Computed values

## amorphous In-Ga-Zn-O (In:Ga:Zn = 10:1:1), In atom (bonded to 6 O; 3.64 Å from the defect) at interstitial H (charge -1; as a hydroxyl; nearest metals In at 2.5 Å, In at 2.7 Å, In at 2.8 Å, Ga at 2.8 Å and Ga at 2.9 Å)
HSE06 on r²SCAN geometries results
remark: such values missed their lab check, which had only other elements; a learned potential made the glass; it may ionize in a larger cell; metals trap two of the electrons, and in HSE06 such forms are almost never as stable as charge +1
quadrupole coupling C_Q of ¹¹⁵In: -104 MHz

## 4H-silicon carbide, pair made of a substitutional Mg impurity at the Si site and a substitutional Ga impurity at the Si site (Mg(Si)–Ga(Si)), 4H polytype, charge -1, spin 1, on the hexagonal site of Si and the quasi-cubic site of Si, about C1 symmetry, nucleus: Ga with 4 C at 1.98 to 1.99 Å, part of the defect, 1.98 Å from the atom with the most spin
HSE results
remark: the ground state is unsure; the isotropic part lacks core polarization
principal ⁶⁹Ga hyperfine value (smallest in size): -42.9 MHz
principal ⁶⁹Ga hyperfine value (middle in size): -49.6 MHz
principal ⁶⁹Ga hyperfine value (largest in size): -51.9 MHz

## amorphous ternary oxide containing indium and zinc in a mole ratio of 2 to 1, O atom (bonded to 2 In and 2 Zn; 3.09 Å from the defect) at an O vacancy holding two H (charge 0; as two H on metals; the missing O was bonded to 1 In and 2 Zn; nearest metals Zn at 2.0 Å, In at 2.1 Å, Zn at 2.3 Å, In at 3.4 Å and In at 3.4 Å)
r²SCAN results
remark: not checked against measurements; a learned potential made the glass; with the core hole its sign may differ
initial-state O 1s binding-energy shift (relative to its element's mean in the defect-free film): 0.04 eV
initial-state O 1s binding-energy shift (relative to the same atom without the defect): -0.10 eV

## Ir-on-Ir(100) thermal ALD (precursor: Ir(acac)(CO)2, first co-reactant: O2, second co-reactant: H2), doses: 10 Pa for 2 s then 100 Pa for 10 s then 100 Pa for 10 s, with 5 s purges, acac: acetylacetonate
a mean-field microkinetic model on r²SCAN+rVV10//rev-vdW-DF2 (worse than guessing on published processes) results
remark: this model missed its lab check; the model has no sink for the precursor's carbon, so any that stays limits growth
lowest temperature of the ALD window (scanned from 50 to 400 °C): 50 °C

## GaN (gallium nitride), pair made of a Ga interstitial and a substitutional As impurity at the N site (Ga(i)–As(N)), most stable geometry for each charge state
DD-r²SCAN results
remark: not checked against measurements
lowest principal value of the elastic dipole (positive if it expands the crystal) (charge +1, Fermi level at the valence band top): 40.9 eV
middle principal value of the elastic dipole (positive if it expands the crystal) (charge +1, Fermi level at the valence band top): 43.8 eV
highest principal value of the elastic dipole (positive if it expands the crystal) (charge +1, Fermi level at the valence band top): 60.7 eV

## Si (silicon), pair made of Ni at an interstitial site and substitutional B (Ni(i)–B(Si)), charge 0, spin 1/2, about Cs symmetry, nucleus: Ni with 1 B at 2.10 Å and 7 Si at 2.44 to 2.77 Å, part of the defect and with the most spin
HSE results
remark: transition-metal guests' couplings missed their lab check; the orbital term is left out, and may be large
axial ⁶¹Ni hyperfine coupling b (A∥ = a + 2b): -74.9 MHz

## gaseous Co(C13H24N2)(CH2SiMe3)2 (C13H24N2 has SMILES Cc1c(C)[n+](C(C)(C)C)[c-]n1C(C)(C)C, CH2SiMe3 has SMILES C[Si](C)(C)[CH2-]), from the crystal with space group P21/c, 4 formula units per primitive cell
rev-vdW-DF2 results
dipole moment: 8.58 D
mean Co-C bond length: 1.997 Å

## TaC (tantalum carbide) (Fm-3m), free-standing 1.34 nm thick (100) film, conduction along [001] at 300 K, 6 atomic planes thick
RPBE on rescaled r²SCAN geometries results
remark: not checked against measurements
ballistic conductance per width: 14.9 G₀/nm
ballistic conductance per cross-sectional area: 0.853 ×10¹⁵ S/m²
ratio to the bulk's ballistic conductance per area: 0.919
ratio to the bulk's conductivity (at the same constant relaxation time): 0.829